Calculated properties

We ran HSE06 on rock-salt SrO and found that its formation energy is -2.76 eV/atom. When it is measured, the formation enthalpy is -592 kJ/mol (NaCl type, 298 K).

We ran r2SCAN+rVV10 on Rb2HfO3 (Cmcm) and found that its formation energy is -2.74 eV/atom.